Computed values

When Mg6In5Sn (Immm) is calculated with DFT-r2SCAN, the plasma energy ħω_p is 8.20 eV, the √⟨v_F²⟩ is 12.7 ×10⁵ m/s, the resistivity–mean free path product (ρλ) is 9.77 ×10⁻¹⁶ Ω m², the ħω_p,min is 7.50 eV, the largest principal plasma frequency is 8.56 eV and the figure of merit ρλ along the optimal transport axis is 9.10 ×10⁻¹⁶ Ω m².
When AuNiZn6 (P4/mmm, No. 123) is calculated with DFT-r2SCAN, the plasma energy ħω_p is 7.53 eV, the √⟨v_F²⟩ is 11.1 ×10⁵ m/s, the resistivity–mean free path product (ρλ) is 9.97 ×10⁻¹⁶ Ω m², the ħω_p,min is 6.71 eV, the largest principal plasma frequency is 7.91 eV and the figure of merit ρλ along the optimal transport axis is 9.17 ×10⁻¹⁶ Ω m².